Computed values

LDA predicts that α-Ga2O3 (space group R-3c, #167) has a formation enthalpy of -2.13 eV atom⁻¹. Experimentally, Ga2O3 (C2/m) has a formation enthalpy of -1089 kJ/mol, or -2.257 eV/atom (298.15 K).